DFT results

## Pt₇In [Fm3̄m, cubic], Ga_In, on 1 of 8 sublattice sites
HISS results
electronic DOS in a window of about ±0.4 eV centered on the Fermi energy: 0.853 states/eV per atom

## IrPd8 [I4/mmm], (001) surface, 7.7 Å film
vdW-DF2 results
electronic DOS in a window of about ±0.2 eV centered on the Fermi energy: 1.997 states/eV per atom